Computed values

formula, case, theory, remark, result
freestanding (101)-oriented tetragonal HfO2 (P42/nmc) thin film with a thickness of 6 cation layers, "indexed on a 3.6 × 3.6 × 5.2 Å cell, 1×2 cell, bare, doped with 2 Y for Hf and 1 O vacancy per 89 Å² cell, dopants in the middle layers", one-shot HSE06 on r2SCAN+rVV10 orbitals and geometries, not checked against measurements; the doped film is only metastable; the k-mesh can miss a band edge, depth of the valence band maximum below the higher of the two surface vacuum levels 7.80 eV; ionisation energy I measured to the lower of the slab's two vacuum levels 7.60 eV; depth of the conduction band minimum below the higher of the two surface vacuum levels 2.03 eV; EA (lower-vacuum-level face) 1.83 eV; calculated bandgap energy (counting any surface states) 5.77 eV
free-standing rhombohedral (R3) HfO2(111) slab with 5 cation layers, "orientation given for a 5.1 × 5.1 × 5.1 Å bulk cell, fluorine added as F⁻ to the positive face and substituted for oxygen on the negative face, 1 per face per 44 Å² cell", one-shot HSE06 on r2SCAN+rVV10 orbitals and geometries, not checked against measurements; it may have no barrier to the lower form; only metastable; the k-mesh can miss a band edge, ionization energy at the positive polar face 8.44 eV; ionization energy of the negative polar surface 7.89 eV; P+ surface electron affinity 2.72 eV; Eea (negatively polarised face) 2.17 eV; calculated bandgap energy (counting any surface states) 5.73 eV
free-standing wurtzite (P6_3mc) ZnO(11-20) slab with 10 cation layers, 1 HCl adsorbed on each surface per 29 Å² cell, r2SCAN+rVV10, the same calculation in HSE06 missed its lab check; sensitive to the arrangement of H; the k-mesh can miss a band edge, E_vac − E_VBM(bulk) averaged over both surfaces 7.16 eV
free-standing (100) slab of polar orthorhombic (Pca21) Hf0.5Zr0.5O2 with 6 cation layers, "polar axis c, Hf and Zr in alternate planes, 1×2 cell, bare, doped with 2 Y for Hf and 1 O vacancy per 51 Å² cell, dopants in the outermost cation layer at the face with the lower vacuum level before doping", one-shot HSE06 on r2SCAN+rVV10 orbitals and geometries, not checked against measurements; the doped film is only metastable; the k-mesh can miss a band edge, ionisation energy (face with the higher vacuum level before doping) 8.36 eV; ionisation energy (face with the lower vacuum level before doping) 6.95 eV; electron affinity (face with the higher vacuum level before doping) 3.39 eV; electron affinity (face with the lower vacuum level before doping) 1.98 eV; calculated bandgap energy (counting any surface states) 4.97 eV